{"compound": "Mo4O11", "space_group": "P21/c", "method": "rev-vdW-DF2", "remark": "has imaginary modes", "energy of a Pnma structure above this one [eV/atom]": 0.004, "energy of a Pna21 structure above this one [eV/atom]": 0.003}